| formula | symmetry | case | theory | remark | surface formation energy [J/m2] |
|---|---|---|---|---|---|
| (010) Rb2P2MnS6 surface | P21/c | 6.1 Å thick layer | r2SCAN meta-GGA | - | 0.14 |
| (10-10) layered LiMoO2 surface | R-3m | 4.8 Å thick layer | HSE06 hybrid DFT | doubtful: it includes the strain energy of another functional's geometry | 1.41 |
| (110) Cu2HgGeS2Te2 surface | Fmm2 | 11.6 Å thick layer | DFT-LDA | doubtful: it includes the strain energy of another functional's geometry | 0.60 |
| (100) TiNb5 surface | Cmmm | 6.9 Å thick layer | GGA-PBEsol | - | 2.23 |
| (100) FeRhNi2 surface | I4/mmm | 3.6 Å thick layer | PET-OMat-S (machine-learned potential) | - | 2.26 |
| (100) Cs2N3Br surface | P4/mbm | 6.3 Å thick layer | HSEsol | doubtful: it includes the strain energy of another functional's geometry | 0.15 |
| (110) Nb5IrRh4 surface | P4/mmm | 4.0 Å thick layer | r2SCAN meta-GGA | - | 2.56 |
| (100) LaPdGeN surface | P4/nmm | 5.9 Å thick layer | r2SCAN meta-GGA | - | 1.18 |
| Sc3ZnN | Cmcm | (110) surface, 12.5 Å film | HISS | doubtful: it includes the strain energy of another functional's geometry | 1.46 |
| MgYTl | P-62m | (10-10) surface, 19.4 Å film | GGA-PBEsol | - | 1.28 |
| FeBi2F8 | C2/m | (100) surface, 9.3 Å film | HISS | doubtful: it includes the strain energy of another functional's geometry | 0.82 |
| (11-20) Mg5Zn surface | P-6m2 | 9.4 Å thick layer | r2SCAN meta-GGA | - | 0.77 |
| (010) TaAu5 surface | Amm2 | 8.4 Å thick layer | HSE06 hybrid DFT | doubtful: it includes the strain energy of another functional's geometry | 1.15 |
| (11-20) V6Mo surface | R-3 | 16.7 Å thick layer | HSE06 hybrid DFT | doubtful: it includes the strain energy of another functional's geometry | 3.10 |
| WTiO4 | P21212 | (010) surface, 9.9 Å film | HSEsol | doubtful: it includes the strain energy of another functional's geometry | 0.47 |
| (001) Co4Ni5 surface | I4/mmm | 5.2 Å thick layer | MACE-MPA-0 (machine-learned potential) | - | 2.49 |
| CaYRh4Sn2 | P-6m2 | (11-20) surface, 6.7 Å film | r2SCAN meta-GGA | - | 1.31 |
| (110) Sc5Ir4In surface | P4/mmm | 6.6 Å thick layer | vdW-DF2 | doubtful: it includes the strain energy of another functional's geometry | 1.26 |
| (10-10) Ta2W surface | P-3m1 | 7.9 Å thick layer | HSE06 hybrid DFT | doubtful: it includes the strain energy of another functional's geometry | 3.40 |
| (001) marcasite-type nickel diselenide surface | Pnnm | 3.6 Å thick layer | PET-OMat-S (machine-learned potential) | - | 0.37 |
| (11-20) ordered Sr0.375Ca0.625 surface | R-3m | 8.0 Å thick layer | optB88-vdW | doubtful: it includes the strain energy of another functional's geometry | 0.50 |
| (10-11) RaAs2O6 surface | P-31m | 13.9 Å thick layer | HSE06 hybrid DFT | - | 0.46 |
| (10-10) TaMoAs2 surface | P-3m1 | 11.5 Å thick layer | MS-PBEl | doubtful: it includes the strain energy of another functional's geometry | 1.44 |
| (110) TaPdZn2 surface | P4/mmm | 8.1 Å thick layer | GGA-PBEsol | - | 1.92 |
| (110) AgSnSb surface | F-43m | 4.8 Å thick layer | LAK | doubtful: it includes the strain energy of another functional's geometry | 0.28 |
| ScPt2Zn | P4/mmm | (110) surface, 7.0 Å film | r2SCAN meta-GGA | - | 1.21 |
| La3CoAl3Sn2 | P-62m | (10-10) surface, 12.8 Å film | HSE06 hybrid DFT | doubtful: it includes the strain energy of another functional's geometry | 0.92 |
| Fe5Ni6Ge | Immm | (001) surface, 15.7 Å film | GGA-PBEsol | - | 2.87 |
| (100) CaPd4In2 surface | P42/mnm | 11.7 Å thick layer | optB88-vdW | doubtful: it includes the strain energy of another functional's geometry | 1.11 |
| (100) CdVO3 surface | Pnma | 7.1 Å thick layer | GGA-PBEsol | - | 0.61 |
| (110) Hf3Au5 surface | P4/mmm | 7.4 Å thick layer | MACE-MPA-0 (machine-learned potential) | - | 1.11 |
| CdZn2S3 | Cc | (010) surface, 17.6 Å film | DFT-LDA | doubtful: it includes the strain energy of another functional's geometry | 0.59 |